First-principles data

crystal, theory, specific interfacial energy [J/m^2]
CuSe₂ contact to Si(110), r²SCAN, 0.13